DFT results

With HSE06 + spin-orbit coupling, we obtain for p-type transport in HgMgSe2 [P3m1] a thermoelectric power (TEP) at 600 K with doping of 1e+18 per cubic centimetre of 575 uV/K, a thermoelectric power (TEP) at 600 K with doping of 1e+19 per cubic centimetre of 380 uV/K, a thermoelectric power (TEP) at 600 K with doping of 1e+20 per cubic centimetre of 207 uV/K and a thermoelectric power (TEP) at 600 K with doping of 1e+21 per cubic centimetre of 81 uV/K.